1. Ti4YLuLa2O10S4 (Amm2, No. 38): r2SCAN meta-GGA εs 54